Within rev-vdW-DF2, the elementary step (CH3)3CNH2* → CH3C(CH2)(CH3)NH2* + H* on C2H5-covered Ru(0001) with 4.9 preadsorbed C2H5 per nm² (supercell area of 1.02 nm²) (remark: this method missed its lab check on clean surfaces' barriers; the layer has a lower arrangement that the search missed; the layer rearranges into a higher form than its reference, and a lower one may exist; the search may have missed a lower arrangement of the layer) is found to have a transition-state energy relative to that on the clean surface, both referenced to the gas phase of 1.07 eV.
Within RPBE//rev-vdW-DF2, the surface reaction (CH3)2NNH2(ads) → N(CH3)2(ads) + NH2(ads) on CH2CHCH2-covered Rh(111) (3.0 CH2CHCH2 per nm²) (supercell area of 1.01 nm²) is found to have a transition-state energy relative to that on the clean surface, both referenced to the gas phase of 1.47 eV.